Calculated properties

According to DFT-PBEsol, V substituting for Ge in NaLiGeTeO6 [R3] (1 in 4) (remark: doubtful: two programs disagree under PBEsol) has a ΔE_sub of -1.69 eV.
At the DFT-r2SCAN level, the Sb_Bi defect in Bi2 Ca1 Mg2 [No. 164] (1-in-12 replacement) shows a ΔE_sub of -0.43 eV.
According to vdW-DF2, the Bi_Sn defect in Ge2 Sn1 Te3 [No. 8] (1-in-4 replacement) (remark: doubtful: it includes the strain energy of another functional's geometry) has a ΔE_sub of 1.20 eV.
According to PET-OMat-S (machine-learned potential), Ta substituting for Zr in ZrO2 [P42/nmc] (1 in 8) has a ΔE_sub of 2.67 eV.
According to DFT-PBEsol, Mn substituting for Cr in NbMo2CrN4 [P-6m2] (1 in 4) (remark: doubtful) has a ΔE_sub of 1.09 eV.
According to DFT-PBEsol, the Pb_In defect (site 2 of 3) in Al1 As1 In1 P1 [No. 6] (1-in-6 replacement) has a ΔE_sub of 1.45 eV.
At the DFT-PBEsol level, Sc substituting for Ta in CaTaFe4 [F-43m] (1 in 4) shows a ΔE_sub of -0.62 eV.
According to PW91, the Ba_La defect in Ce1 Fe2 La1 Si2 [No. 99] (1-in-4 replacement) (remark: doubtful: it includes the strain energy of another functional's geometry) has a ΔE_sub of 1.40 eV.
According to PBE+D3(BJ), Bi substituting for Se (site 2 of 3) in Cd4SSe3 [P3m1] (1 in 12) (remark: doubtful: it includes the strain energy of another functional's geometry) has a ΔE_sub of 2.46 eV.
At the DFT-r2SCAN level, the Cl_N defect in Hf1 N2 W1 [No. 187] (1-in-18 replacement) shows a ΔE_sub of 5.59 eV.
At the MACE-MPA-0+D3(BJ) (machine-learned potential) level, the P_S defect in platinum disulfide (PtS2) [No. 164] (1-in-18 doping, with -0.8% equibiaxial strain parallel to (0001)) shows a ΔE_sub of 0.30 eV.
According to DFT (LDA), the Ga_Al defect in Al1 In1 N4 Sc2 [No. 25] (1-in-4 replacement) (remark: doubtful: it includes the strain energy of another functional's geometry) has a ΔE_sub of 2.09 eV.
According to WC, As substituting for Se (next to 3 Mo) in WMo2S3Se3 [Cm] (1 in 9) (remark: doubtful: it includes the strain energy of another functional's geometry) has a ΔE_sub of 1.33 eV.
According to DFT-r2SCAN, the Sn_Al defect in Al1 Ga2 O6 Sc1 [No. 146] (1-in-4 replacement) has a ΔE_sub of 6.65 eV.
At the PET-MAD-S 1.6 (machine-learned potential) level, the Ga_Si defect (next to 1 Ge and 3 Sn) in Ge1 Si1 Sn2 [No. 156] (1-in-8 replacement) shows a ΔE_sub of -0.26 eV.
At the DFT (LDA) level, the Cd_Al defect in Al1 As3 Ga3 Sb1 [No. 38] (1-in-4 replacement) (remark: doubtful: it includes the strain energy of another functional's geometry) shows a ΔE_sub of 1.01 eV.
According to DFT-r2SCAN, the Ga_Cd defect in Al2 Cd1 Te4 [No. 141] (1-in-4 replacement) has a ΔE_sub of 0.86 eV.
At the PET-MAD-S 1.6 (machine-learned potential) level, Sc substituting for Nb (site 2 of 3) in HfNb3Al2C2 [P3m1] (1 in 12) shows a ΔE_sub of -0.22 eV.
According to PBE+D3(BJ), the Se_Sb defect (next to 2 Al and 2 Ga) in Al2 Ga1 Sb3 [No. 44] (1-in-15 replacement) (remark: doubtful: it includes the strain energy of another functional's geometry) has a ΔE_sub of -0.02 eV.
At the DFT-PBE level, the Sc_Ti defect in Ge4 Nb1 Ti1 [No. 5] (1-in-5 replacement) shows a ΔE_sub of -0.65 eV.
At the DFT (LDA) level, P substituting for Si (site 6 of 7) in GeSi7 [R3m] (1 in 28) (remark: doubtful: it includes the strain energy of another functional's geometry) shows a ΔE_sub of 0.12 eV.
At the DFT (LDA) level, the Bi_Mo defect in Mo1 S1 Te3 W1 [No. 156] (1-in-4 replacement) (remark: doubtful: it includes the strain energy of another functional's geometry) shows a ΔE_sub of 3.63 eV.
At the WC level, the P_Si defect (next to 2 C) in C1 Si3 [No. 115] (1-in-24 replacement) (remark: doubtful: it includes the strain energy of another functional's geometry) shows a ΔE_sub of 0.53 eV.
At the PET-OMAD-S (machine-learned potential) level, the S_P defect in Br3 P1 Sc2 [No. 123] (1-in-4 replacement) shows a ΔE_sub of -1.84 eV.
At the PBE+D3(BJ) level, Pd substituting for In (next to 1 Ga and 3 Se) in In2Ga2SSe3 [P3m1] (1 in 8) (remark: doubtful) shows a ΔE_sub of 1.76 eV.
At the AM05 level, Te substituting for Se in ZrSSe [Imma] (1 in 8) (remark: doubtful: it includes the strain energy of another functional's geometry) shows a ΔE_sub of 0.86 eV.
At the DFT-PBE level, the Ag_Mg defect in Cu3 Mg1 S2 Se2 [No. 156] (1-in-4 replacement) (remark: doubtful: it includes the strain energy of another functional's geometry) shows a ΔE_sub of 3.04 eV.
According to LAK, the Hf_Nb defect in Nb1 O8 Sc1 Si2 [No. 119] (1-in-4 replacement) (remark: doubtful: it includes the strain energy of another functional's geometry) has a ΔE_sub of -0.53 eV.
At the SevenNet-0 (machine-learned potential) level, Cd substituting for Ag in AgSe [F-43m] (1 in 16) shows a ΔE_sub of -1.63 eV.
At the optB88-vdW level, the Zn_Si defect (site 1 of 2) in Pd1 Pt1 Si2 [No. 31] (1-in-16 replacement) (remark: doubtful: it includes the strain energy of another functional's geometry) shows a ΔE_sub of -0.62 eV.
At the r2SCAN+rVV10 level, Sb substituting for Ge (next to 4 Si) in SnSi2Ge3 [P3m1] (1 in 12) (remark: doubtful: it includes the strain energy of another functional's geometry) shows a ΔE_sub of 0.90 eV.
At the DFT-PBEsol level, the Zr_Nb defect in B2 Nb1 Ti1 [No. 38] (1-in-7 replacement) (remark: doubtful: it relaxed to a cell whose proportions differ from the given one's by over 8%) shows a ΔE_sub of 0.61 eV.